NaLiClI [P4/mmm]
functional: HSE06@PBE
calculated VBM–CBM gap: 5.3 eV

YGaN$_{2}$ [P4/mmm, tetragonal], pressure: 3 GPa
functional: PBEsol
remark: doubtful
electronic density of states near the Fermi level (within about 0.2 eV): 0.130 states/eV per atom

NbWSe$_{3}$Te [P3m1, trigonal], (0001) plane strained biaxially by +2.25%
functional: PBE+D3(BJ)
strain component in the direction normal to (0001): -0.902 %

CaMgAsBr [Pmm2, orthorhombic]
functional: GW (G₀W₀@PBE)
calculated lowest direct bandgap: 2.196 eV

aluminum trichloride [#12], uniaxially strained by +1% along [010], zero transverse strain
functional: GW (G₀W₀@PBE)
calculated VBM–CBM gap: 7.9 eV

cubic BaSnO3 [Pm-3m]
functional: CHGNet 0.3.0 (machine-learned potential)
softest optical mode frequency at q = 0 (negative if unstable): 71.93 cm-1

NbMnB4 [Pmmm], -3% uniaxial strain along [010]
functional: MACE-MPA-0 (machine-learned potential)
strain energy: 5.886 meV/atom
stress along the uniaxial loading direction (positive for tension): -7.222 GPa

Ni3In2Bi2 [C2/m], +2.4% biaxial strain in the (010) plane
functional: PBEsol
lattice parameter a: 12.86 Å
b-axis length: 4.034 Å
unit cell dimension c: 5.507 Å
crystal density: 10.07 g/cm³
average nearest-neighbour interatomic distance: 2.610 Å
minimum distance from Ni to its nearest neighbors: 2.580 Å

HfSn$_{3}$Se$_{8}$ [Pm$\bar{3}$m, cubic], pressure: 2 GPa
functional: PBEsol
electronic density of states near the Fermi level (within about 0.4 eV): 0.707 states/eV per atom

cubic PbHfO$_{3}$
functional: rVV10
bulk modulus K: 168 GPa
expt.: PbHfO3 (orthorhombic perovskite, Pbam): bulk modulus 142 GPa

In$_{5}$Sn$_{7}$ [I4mm, tetragonal]
functional: PBE
electronic density of states near the Fermi level (within about 0.4 eV): 0.524 states/eV per atom

cubic CsSnBr3 [Pm-3m]
functional: HSE06@PBE
calculated lowest direct bandgap: 0.663 eV